Computed values

Na3As-type Na3P | PBE | unit-cell edge length a 4.962 Å | lattice parameter c 8.834 Å; vs experiment: a = 4.98, c = 8.8 Å (Na3As type)
B2 TiCo (space group Pm-3m), (110) surface, 4.2 Å film | r2SCAN (remark: doubtful: it includes the strain energy of another functional's geometry) | surface energy σ 2.21 J/m²